First-principles data

BN (boron nitride) (space group F-43m, cubic), Mn on the B site, charge +2, spin 1, about Td symmetry, nucleus: B with 4 N at 1.55 to 1.56 Å, 5.13 Å from the atom with the most spin, mean of 12 alike
functional: HSE06
nuclear quadrupole coupling constant of ¹¹B: 0.18 MHz
Voronoi atomic spin population ρ: 0.000 electrons